Computed values

Mg2Zn3Ga4 in Fmmm, (110) surface, 6.6 Å film
functional: r2SCAN
remark: doubtful: the cells may differ in a second way, such as a distortion that only some of them made, so their differences needn't come from the stated change
specific surface energy: 0.7 J m⁻²

TaMo$_8$(110) surface in #139, 20.0 Å thick film
functional: HSE06
remark: doubtful: it includes the strain energy of another functional's geometry
specific surface energy: 3.3 J m⁻²

YIrZn(100) surface in #63, 6.2 Å thick film
functional: PBEsol
specific surface energy: 1.6 J m⁻²

WTiSiGe$_3$(100) surface in #5, 8.4 Å thick film
functional: PBEsol
specific surface energy: 1.5 J m⁻²

Ba2CaTaO6 in C2/m, (010) surface, 5.9 Å film
functional: WC
remark: doubtful: it includes the strain energy of another functional's geometry
specific surface energy: 1.0 J m⁻²

SrScAgTe3 in P21/m, (010) surface, 8.5 Å film
functional: PBEsol
specific surface energy: 0.6 J m⁻²

In$_2$TeMoO$_8$(010) surface in #65, 6.9 Å thick film
functional: mBEEF
remark: doubtful: it includes the strain energy of another functional's geometry
specific surface energy: 0.2 J m⁻²

Nb$_6$Mn$_5$Ru(001) surface in #71, 6.5 Å thick film
functional: PET-OMat-S (machine-learned potential)
specific surface energy: 2.5 J m⁻²

Ag$_6$Al(0001) surface in #148, 11.6 Å thick film
functional: HISS
remark: doubtful: it includes the strain energy of another functional's geometry
specific surface energy: 0.9 J m⁻²

LaPd4Sn6 in I-42m, (001) surface, 10.0 Å film
functional: HSE06
remark: doubtful: it includes the strain energy of another functional's geometry
specific surface energy: 0.6 J m⁻²

ZrIrCu(100) surface in #63, 8.4 Å thick film
functional: vdW-DF3-opt1
remark: doubtful: it includes the strain energy of another functional's geometry
specific surface energy: 2.2 J m⁻²

Mn2Ga2Sn in P-3m1, (0001) surface, 14.9 Å film
functional: PBEsol
specific surface energy: 1.7 J m⁻²

PtPd$_2$Te$_6$(10$\bar{1}$0) surface in #148, 8.1 Å thick film
functional: PBEsol
specific surface energy: 0.8 J m⁻²

InSiO$_3$(11$\bar{2}$0) surface in #162, 9.5 Å thick film
functional: SevenNet-l3i5 (machine-learned potential)
specific surface energy: 0.9 J m⁻²

Ru$_3$Co$_3$Ni$_2$Al$_4$(100) surface in #10, 12.1 Å thick film
functional: SevenNet-l3i5 (machine-learned potential)
specific surface energy: 2.1 J m⁻²

CoPt$_5$(10$\bar{1}$0) surface in #189, 16.4 Å thick film
functional: HISS
remark: doubtful: it includes the strain energy of another functional's geometry
specific surface energy: 1.2 J m⁻²